rev-vdW-DF2 run on iridium (100) surface with adsorbed CH, periodic surface cell of 1.19 square nanometres finished: mean formation energy per adsorbate (0.8 per nm², against CH4(g) and H2(g)) = 0.16 eV, mean formation energy per adsorbate (3.4 per nm², against CH4(g) and H2(g)) = 0.16 eV, mean formation energy per adsorbate (5.0 per nm², against CH4(g) and H2(g)) = 0.24 eV, mean formation energy per adsorbate (6.7 per nm², against CH4(g) and H2(g)) = 0.29 eV, mean formation energy per adsorbate (7.6 per nm², against CH4(g) and H2(g)) = 0.42 eV, mean formation energy per adsorbate (8.4 per nm², against CH4(g) and H2(g)) = 0.52 eV
rev-vdW-DF2 run on layer of atomically adsorbed Si on θ-CuAl2(101) terminated by both Al and Cu, periodic surface cell of 1.41 square nanometres (remark: not checked against measurements) finished: mean formation energy per adsorbate (0.7 per nm², against SiH4(g) and H2(g)) = -0.05 eV, mean formation energy per adsorbate (4.3 per nm², against SiH4(g) and H2(g)) = -0.35 eV
r²SCAN+rVV10//rev-vdW-DF2 run on Ni2Al3(10-11) (Al termination) with an adlayer of N,N'-dimethylacetamidinate, 1.21 nm² cell, Me-amd: N,N'-dimethylacetamidinate (remark: not checked against measurements; a forced packing, past saturation) finished: mean formation energy per adsorbate (5.0 per nm², against CH4(g), NH3(g) and H2(g)) = 4.23 eV